Within DFT-PBEsol, the band of the Si-O stretch of OH bonded to Si (the higher in wavenumber of 2 such; 2 modes per cell) at the reacting site before the step O-H* + O-Hf(C5H5)(NMe2)2* → (O)2Hf(C5H5)(NMe2)* + HNMe2 (earlier: HfCp(NMe2)3 binds at O-H and loses NMe2 as HNMe2) on amorphous SiO2 with 4.1 OH per nm² (1.5 nm² cell) (remark: not checked against measurements; one small patch, and a learned potential made the glass; rough, from few k-points) is found to have a per-cell infrared absorption intensity summed over x and y in the surface plane of 180 km/mol.